Computed values

* Ga2AlBAs4 (space group P3m1), -3% axial strain in the [1-100] direction: PET-OMAD-S (machine-learned potential) minimum optical phonon frequency ω_min at the Γ point (imaginary modes negative) 45.88 cm^-1
* TaNbW2 (space group Pm): PBEsol density of states within about 0.4 eV of the Fermi energy 0.673 states/eV per atom, configurational energy (P2/m ordering taken as zero) -3.673 meV/atom
* zirconium disulfide (space group P4_2/nmc): PBE calculated band gap 0.82 eV [experiment: ZrS2 (P-3m1): band gap = 1.82 eV]
* MgPbSSe (space group R3m), -2.4% biaxial strain in the (11-20) plane: PBE CBM effective mass 0.27 m_e
* Sr2OCl2 (space group Cmmm), 6 GPa: r2SCAN (remark: doubtful) mh* (harmonic average over directions) 1.984 m_e
* B2 NbRu (space group Pm-3m): PBE+rVV10L (remark: doubtful: it includes the strain energy of another functional's geometry) energy difference ΔE with respect to the P4/mmm phase 24.16 meV/atom
* cadmoselite (cadmium selenide), +1.2% (0001) biaxial strain: PBE+D3(BJ) mh* (harmonic average over directions) 0.198 m_e, energy relative to the unstrained structure 1.871 meV/atom, average in-plane normal stress (+ tensile, − compressive) 0.941 GPa [experiment: unstrained CdSe (P63mc): hole mass = 0.6 m_e (density-of-states)]
* Li2TaNbO6 (space group R3), +1.6% axial strain in the [1-100] direction: PBEsol a-axis length 5.196 angstrom, length of lattice vector c 13.74 angstrom, crystallographic density Dx 6.006 g cm⁻³, mean distance to the closest neighbouring atom 1.932 angstrom, shortest Li–neighbor distance in the first coordination shell 2.038 angstrom, longest Li–neighbour distance in the first coordination sphere 2.307 angstrom
* anti-CdI2-type tantalum hemicarbide, 5 GPa: SCAN density of states within about 0.2 eV of the Fermi energy 0.226 states/eV per atom
* CrTaSe4, nanosheet: PBE net magnetization 0.43 μ_B/atom
* Ba2LaRuO6 (space group R-3): MACE-MPA-0 (machine-learned potential) formation enthalpy -2.52 eV per atom
* CeAg2Ga2 (space group I4/mmm): SCAN net magnetization 0.19 μ_B/atom